Al (No. 225), kink in the close-packed type-B ledge, whose riser is a triangular microfacet, on the (111) surface, non-reconstructed (9 11 5) vicinal model, 7.1 Å between kinks, 8.2 Å terraces / GGA-PBEsol / drop in kink creation energy on geometry optimisation: 42 meV / number of missing neighbors within 3.41 Å per kink, in excess of those of the straight step: 1